Computed values

formula  space group  observed  theory  theoretical E_g^opt (G0W0+BSE) [eV]  energy of the lowest-lying direct excitonic state at the G₀W₀+BSE level [eV]  theoretical exciton binding energy E_b accounted for in the optical band gap [eV]
geikielite (magnesium titanate)  R-3, no. 148  band gap = 3.7 eV (geikielite)  G0W0 with the Bethe-Salpeter equation (from r2SCAN)  4.85  4.86  1.07